Computed values

| crystal | system | functional | remark | reverse barrier (from an intermediate) [eV] |
|---|---|---|---|---|
| (111)-oriented silicon in which every top surface atom carries one H atom | etch step (*Si)Si(OH)3 + H2O(g) + H2O(g) → *SiH + H2O(g) + Si(OH)4(g) (H2O breaking the last Si-Si back bond, with a second H2O as the proton's relay; once the site has reacted with 2 H2O), 1.15 nm² cell | HSE06-D3(BJ)//r²SCAN+rVV10 with a ωB97M-V cluster correction | r2SCAN+rVV10 missed its lab check on barriers; may include the relief of strain in an etched pit | 2.59 |